Computed values

We ran r2SCAN+rVV10 on a Br atom occupying a Cl lattice site in MgInCl₃ (No. 221) (1 out of 24) (remark: doubtful: the cell's symmetry or starting geometry may have kept it from a lower structure) and found that its substitutional energy is 0.52 eV.
When a Sr atom occupying a Rb lattice site in vacancy-ordered double perovskite rubidium hexachloroplatinate(IV) (1 out of 8) is calculated with DFT-HSE06 (remark: doubtful: it includes the strain energy of another functional's geometry), the substitutional energy is -1.12 eV.
We ran DFT-PBEsol on Sb substituting for As (site 3 of 3) in Al7P2As5 (Imm2) (1 in 10) (remark: doubtful: it relaxed to a cell whose proportions differ from the given one's by over 8%) and found that its substitutional energy is 0.84 eV.
We ran SevenNet-l3i5+D3(BJ) (machine-learned potential) on a Lu atom occupying a Ti lattice site in titanium trisulfide (TiS₃) (No. 11) (1 out of 8) and found that its substitutional energy is -0.72 eV.